First-principles data

Formula  Space group  System  Functional  Computed band gap [eV]
Pd2Au4In3  C2/c  (001) slab, 5.1 Å thick  HSE06 hybrid DFT  0.00